{"formula": "PrFe2Si2", "sg": "I4/mmm", "xc": "r2SCAN", "EFG V_zz (Fe) [×10²¹ V/m²]": -1.66, "electric field gradient asymmetry η at the iron nucleus": 0.00, "EFG V_zz (Si) [×10²¹ V/m²]": 2.37, "electric field gradient asymmetry η at the silicon nucleus": 0.00}
{"formula": "MnS2", "sg": "P21/c", "xc": "r2SCAN", "EFG V_zz (Mn) [×10²¹ V/m²]": -5.35, "electric field gradient asymmetry η at the manganese nucleus": 0.46, "abs(C_Q) for Mn [MHz]": 42.7, "highest Mn NQR frequency [MHz]": 12.3}
{"formula": "La2RuGe2", "sg": "C2/m", "xc": "r2SCAN", "EFG V_zz (Ru) [×10²¹ V/m²]": -3.31, "electric field gradient asymmetry η at the ruthenium nucleus": 0.31, "abs(C_Q) for Ru [MHz]": 36.9, "highest Ru NQR frequency [MHz]": 10.9}
{"formula": "Ga2ZnRh4Y", "sg": "P4/mmm, #123", "xc": "r2SCAN", "EFG V_zz (Y) [×10²¹ V/m²]": 1.46, "electric field gradient asymmetry η at the yttrium nucleus": 0.00, "EFG V_zz (Rh) [×10²¹ V/m²]": -2.74, "electric field gradient asymmetry η at the rhodium nucleus": 0.37, "EFG V_zz (Zn) [×10²¹ V/m²]": 0.23, "electric field gradient asymmetry η at the zinc nucleus": 0.00}
{"formula": "In2Ca6N", "sg": "Fm-3m, #225", "xc": "r2SCAN", "EFG V_zz (Ca) [×10²¹ V/m²]": -2.95, "electric field gradient asymmetry η at the calcium nucleus": 0.00, "abs(C_Q) for Ca [MHz]": 2.91, "highest Ca NQR frequency [MHz]": 0.624, "EFG V_zz (In) [×10²¹ V/m²]": 0.00, "EFG V_zz (N) [×10²¹ V/m²]": 0.00}
{"formula": "Sn4Se3S2", "sg": "C2/m, #12", "xc": "r²SCAN+rVV10", "EFG V_zz (S) [×10²¹ V/m²]": 5.21, "electric field gradient asymmetry η at the sulfur nucleus": 0.87, "abs(C_Q) for S [MHz]": 8.74, "highest S NQR frequency [MHz]": 4.90}
{"formula": "Pd3RhTi8", "sg": "P4/mmm, #123", "xc": "r2SCAN", "EFG V_zz (Rh) [×10²¹ V/m²]": -3.32, "electric field gradient asymmetry η at the rhodium nucleus": 0.00}
{"formula": "Mn4FeZnN2", "sg": "P-6m2", "xc": "r2SCAN", "EFG V_zz (N) [×10²¹ V/m²]": -0.85, "electric field gradient asymmetry η at the nitrogen nucleus": 0.13, "abs(C_Q) for N [MHz]": 0.418, "highest N NQR frequency [MHz]": 0.327}
{"formula": "Al7Ag2Zr3", "sg": "R-3m, #166", "xc": "r2SCAN", "EFG V_zz (Ag) [×10²¹ V/m²]": -0.88, "electric field gradient asymmetry η at the silver nucleus": 0.00}
{"formula": "Ti3In2S6", "sg": "P-1, #2", "xc": "r2SCAN", "EFG V_zz (In) [×10²¹ V/m²]": -6.36, "electric field gradient asymmetry η at the indium nucleus": 0.45, "abs(C_Q) for In [MHz]": 119, "highest In NQR frequency [MHz]": 19.5}
{"formula": "CuPdSrSb2", "sg": "I-4m2, #119", "xc": "r2SCAN", "EFG V_zz (Sr) [×10²¹ V/m²]": -0.63, "electric field gradient asymmetry η at the strontium nucleus": 0.00, "abs(C_Q) for Sr [MHz]": 4.62, "highest Sr NQR frequency [MHz]": 0.769, "EFG V_zz (Cu) [×10²¹ V/m²]": -0.53, "electric field gradient asymmetry η at the copper nucleus": 0.00}
{"formula": "MnCr4V3", "sg": "P4/mmm, #123", "xc": "r2SCAN", "EFG V_zz (Mn) [×10²¹ V/m²]": -2.30, "electric field gradient asymmetry η at the manganese nucleus": 0.00, "abs(C_Q) for Mn [MHz]": 18.4, "highest Mn NQR frequency [MHz]": 5.52}
{"formula": "FeLiGe2O6", "sg": "C2/c, #15", "xc": "r²SCAN+U", "EFG V_zz (Ge) [×10²¹ V/m²]": -7.22, "electric field gradient asymmetry η at the germanium nucleus": 0.22, "abs(C_Q) for Ge [MHz]": 34.2, "highest Ge NQR frequency [MHz]": 5.68}
{"formula": "TiMgLa2O6", "sg": "C2/m, #12", "xc": "r2SCAN", "EFG V_zz (La) [×10²¹ V/m²]": -11.9, "electric field gradient asymmetry η at the lanthanum nucleus": 0.67, "abs(C_Q) for La [MHz]": 59.1, "highest La NQR frequency [MHz]": 12.1, "EFG V_zz (Mg) [×10²¹ V/m²]": -0.37, "electric field gradient asymmetry η at the magnesium nucleus": 0.55}
{"formula": "Ir3VZr2", "sg": "P6_3/mmc, #194", "xc": "r2SCAN", "EFG V_zz (Zr) [×10²¹ V/m²]": 1.82, "electric field gradient asymmetry η at the zirconium nucleus": 0.00, "abs(C_Q) for Zr [MHz]": 7.74, "highest Zr NQR frequency [MHz]": 2.32, "EFG V_zz (V) [×10²¹ V/m²]": -4.42, "electric field gradient asymmetry η at the vanadium nucleus": 0.00}
{"formula": "Ba2ReO6H", "sg": "Cm, #8", "xc": "r2SCAN", "EFG V_zz (Ba) [×10²¹ V/m²]": -10.3, "electric field gradient asymmetry η at the barium nucleus": 0.85, "abs(C_Q) for Ba [MHz]": 58.5, "highest Ba NQR frequency [MHz]": 32.6, "EFG V_zz (Re) [×10²¹ V/m²]": 43.6, "electric field gradient asymmetry η at the rhenium nucleus": 0.13}